DFT results

formula & system & theory & remark & ε(+1/0) − E$_{VBM}$ (monoclinic ZrO$_{2}$) [eV] \\
\hline
O vacancy near the interface of monoclinic ZrO$_{2}$(001) on amorphous SiO$_{2}$ & 0.5 Å from interface 2 on the monoclinic ZrO$_{2}$ side, 1 Si + 2 Zr neighbours & TASK & one site in one model; a metastable level in HSE06; the same calculation in HSE06 missed its lab check & 3.15 \\